Computed values

compound, case, method, remark, "binding energy of the Mo 3d5/2 photoemission line (zero at the Fermi level, calibrated using one measured line) [eV]", Mo 3d5/2 binding energy shift relative to the substrate peak [eV], "Mo 3d5/2 CLS in the initial-state approximation, relative to the substrate peak [eV]", Mo 3d5/2 core-level shift from the substrate line (final-state part only) [eV]
clean Mo(110), "surface Mo atom (bonded to 10 Mo, and to C of the adsorbate; level with the adsorbate-free surface's top heavy atom; one of 3 alike) beside the adsorbed product of the step ZnEt* → Zn* + Et* (earlier: ZnEt2 dissociates at its bond to Et), surface coverage 0.89 nm⁻²", r2SCAN ΔSCF on r2SCAN+rVV10 geometries, "its lab check passed, but had no case like this; the product may have lower forms", 227.74, -0.16, -0.01, -0.15